compound  symmetry  theory  remark  result
CrPtO2  C2/m, #12  PET-OMat-S (machine-learned potential)  doubtful  shear modulus (Hill average) 83.66 GPa; Young's modulus (Hill average) 217.7 GPa; highest zone-centre vibration of the computed cell 699.2 cm⁻¹; Poisson's ratio (Hill average) 0.301; longitudinal speed of sound in a polycrystal 5.458 km/s; transverse speed of sound in a polycrystal 2.912 km/s
rock salt zirconium monoarsenide  -  DFT-r2SCAN  doubtful: it includes the strain energy of another functional's geometry  energy of formation -1.28 eV/atom